Calculated properties

Compound; Method; Nearest-neighbor Zn distance at the lowest-energy site [Å]; Height above the topmost atom of the clean surface at the most stable adsorption site [Å]; Bader charge at the most stable site [e]; Absolute value of the Hirshfeld-projected spin moment on the adatom, most stable site [Bohr magnetons]; ΔE(hcp − fcc) [eV]
a single P adatom on Zn(0001); r2SCAN+rVV10; 2.27; 2.03; -0.67; 0.00; -0.238